{"compound": "F8Sc2Sr", "space_group": "C2/m, no. 12", "system": "scandium monovacancy (V_Sc)", "method": "HSE06 hybrid DFT", "(1+/2+) charge transition level above the VBM [eV]": 1.00, "(1+/2+) charge transition level below the CBM [eV]": 7.11, "(0/1+) charge transition level above the VBM [eV]": 1.24, "(0/1+) charge transition level below the CBM [eV]": 6.87, "(1-/0) charge transition level above the VBM [eV]": 1.51, "(1-/0) charge transition level below the CBM [eV]": 6.60}
{"compound": "N2SeTe2Y4", "space_group": "C2/m, no. 12", "system": "(001) facet, top layer Te, then Y, from the bulk band edges", "method": "r2SCAN meta-GGA", "valence band maximum below the vacuum level [eV]": 5.51}
{"compound": "BaPt4Si4", "space_group": "I4/m", "system": "(100) surface, ending in 2 Si over Pt", "method": "r2SCAN meta-GGA", "work function [eV]": 4.75}
{"compound": "BeMgSe2", "space_group": "I-42d, no. 122", "system": "(102) facet, top layer Se, then Mg2Be2Se2, from the bulk band edges", "method": "HSE06 hybrid DFT", "electron affinity χ [eV]": 2.96}
{"compound": "AlFe6Ga", "space_group": "P4/mmm, no. 123", "system": "(112) facet, top layer AlFe6Ga, then AlFe6Ga", "method": "r2SCAN meta-GGA", "atom-projected moment m of the Fe atoms closest to the surface [μB]": 2.81}
{"compound": "BaMnS2", "space_group": "Cmcm, no. 63", "system": "(130) facet, top layer Mn, then BaS", "method": "r2SCAN+rVV10", "surface energy σ [J/m2]": 0.66}
{"compound": "yttrium(III) fluoride", "space_group": "P-3c1, no. 165", "system": "zirconium-for-yttrium substitution (Zr_Y)", "method": "HSE06 hybrid DFT", "(0/1+) charge transition level above the VBM [eV]": 7.12, "(0/1+) charge transition level below the CBM [eV]": 2.90, "(1-/0) charge transition level above the VBM [eV]": 8.52, "(1-/0) charge transition level below the CBM [eV]": 1.50, "(2-/1-) charge transition level above the VBM [eV]": 8.91, "(2-/1-) charge transition level below the CBM [eV]": 1.11}
{"compound": "zinc-blende gallium monophosphide", "space_group": "F-43m, no. 216", "system": "nitrogen–sulfur defect pair (N_P–S_P)", "method": "HSE06 hybrid DFT", "remark": "the host may rearrange around N_P–S_P(-1)", "net spin magnetic moment ms at defect charge -1 [μB]": 0}